| compound | symmetry | functional | mean density of states in a window of roughly ±0.4 eV centred on E_F [states/eV per atom] |
|---|---|---|---|
| Ca₂NiPd | Immm | WC | 0.482 |